Computed values

[r2SCAN meta-GGA] Ga-Zn-O in the amorphous phase (Ga:Zn at. ratio 1:5), Zn atom (neighbours O at 1.91, 1.92 and 1.95 Å; nearest metal Zn at 2.89 Å; 1.85 Å from the defect) at an O vacancy (charge +1; the missing O was bonded to 1 Ga and 2 Zn; nearest metals Ga at 1.7 Å, Zn at 1.9 Å, Zn at 2.0 Å, Ga at 3.1 Å and Zn at 3.2 Å) (remark: not checked against measurements; a learned potential made the glass; the isotropic part lacks core polarization; this form is never the stable one in HSE06): isotropic ⁶⁷Zn hyperfine coupling constant = 32.6 MHz, principal value of A(⁶⁷Zn) with the smallest magnitude = 26.2 MHz, principal value of A(⁶⁷Zn) with the second-largest magnitude = 27.9 MHz, principal ⁶⁷Zn HFCC (largest in magnitude) = 43.6 MHz
[CCSD(T)//PBE0-D3(BJ)] the gas-phase reaction Nb((CH3)3CN)(N(CH3)2)3 → NbH((CH3)3CN)(N(CH3)2)2 + CH3NCH2 (remark: the same calculation in ωB97M-V missed its lab check on main-group barriers; the saddle lies below the separated products): ΔH‡_298 (single step) = 168.7 kJ mol⁻¹
[PBEsol ΔSCF on HSE06+D3(BJ) geometries] HfO2 (amorphous) on MoS2 (monolayer), O atom (bonded to 3 Hf at 1.96 to 2.19 Å; 2.3 Å from the defect's centre; 1.7 Å into the amorphous HfO2 from the interface) at an O vacancy (charge +2; 2.1 Å into the amorphous HfO2 from the interface) in a stack (remark: atoms' shifts narrowly missed their lab check; one small model of the interface): O 1s core-level shift relative to the same atom in the defect-free structure = 0.99 eV, initial-state term of ΔE_B(O 1s) relative to the same atom in the defect-free model = 0.99 eV, screening part of the defect-induced O 1s core-level shift (same atom, with vs. without the defect) = 0.00 eV
[collision theory for hard spheres 5 Å across] oxidative addition Ru(tmm)(CO)2(g) + SiH4(g) → RuH(SiH3)(tmm)(CO)2(g), tmm: trimethylenemethane (remark: not checked against measurements; no saddle was found, and the real rate may be far lower; may be far slower at low pressure): upper-bound log₁₀[k_∞(100 °C)/(cm³ molec⁻¹ s⁻¹)] = -9.4, upper-bound log₁₀[k_∞(200 °C)/(cm³ molec⁻¹ s⁻¹)] = -9.3, upper-bound log₁₀[k_∞(300 °C)/(cm³ molec⁻¹ s⁻¹)] = -9.3, upper-bound log₁₀[k_∞(400 °C)/(cm³ molec⁻¹ s⁻¹)] = -9.3